compound  case  theory  mean silicon-oxygen bond length to the surface before the kick [angstrom]  initial length of the O–Si bond to the surface [angstrom]  pre-kick Si-O bond length in the group [angstrom]  group Bader charge q_Bader before recoil [e]  q_Bader of the kicked Si (before the kick) [e]  average QTAIM charge of the O atoms directly bonded to it before the impulse [e]
β-Si3N4(10-10) (bare, then 2 N exchanged for 3 O, 6.0/nm²)  recoil ejection of SiO from the surface, outward kick normal to the surface on all of SiO including shared ligands, 3 Si-O and 1 O-Si bonds to the surface, Si 2.42 Å below the highest atom, A = 1.32 nm², T = 0 K  r2SCAN  1.63  1.62  1.61  1.61  3.24  -1.63